First-principles data

Task: estimate the r2SCAN+rVV10 result for bis(ethylbenzene)molybdenum adsorbed on a full inhibitor layer of butylphosphonic acid (bound by BuPO3H2 → PC4H10O3* + ½ H2; 5.9 per nm²), less one molecule per cell, on bare Mo(110) (1.54 nm² cell) (remark: not checked against measurements; the reference layer relaxed to a lower form).
Answer: energy of molecular adsorption, with negative values meaning bound -0.56 eV